First-principles data

| Compound | Space group | Case | Functional | Remark | Energy relative to the Imma ordering [meV atom⁻¹] |
|---|---|---|---|---|---|
| TiMoN | #43 | - | r2SCAN | doubtful: it includes the strain energy of another functional's geometry | 1.216 |
| MgSnO2 | #74 | Imm2 site ordering | PBE | - | -0.001 |